DFT results

a C vacancy near the interface of SiO2 on 4H-SiC(11-20), 6.9 Å into the 4H-SiC from interface 1, at a site bonded to 4 Si by HSE (remark: one site in one model; a metastable level; this method missed its lab check) -> (0/-1) charge transition level above the VBM of 4H-SiC 2.82 eV, E_CBM − ε(0/-1) in 4H-SiC 0.32 eV, ε(0/-1) − E_VBM, a-SiO2 5.20 eV, thermodynamic transition level (0/-1), energy below the conduction band minimum of amorphous SiO2 2.28 eV, (-1/-2) charge transition level above the VBM of 4H-SiC 2.68 eV, E_CBM − ε(-1/-2) in 4H-SiC 0.46 eV
extra oxygen atom in an interstitial position near the Al2O3/SiC(0001) boundary (4H polytype), 5.2 Å into the amorphous Al2O3 from interface 2, the C face, (000-1), of 4H-SiC against Al2O3, bonded to 2 Al at charge 0, bonded to 3 Al at charge -2 by r²SCAN (remark: one site in one model; a metastable level in HSE06; the defect moves or rebonds away from this site; the same calculation in HSE06 missed its lab check) -> (0/-1) charge transition level above the VBM of 4H-SiC 0.15 eV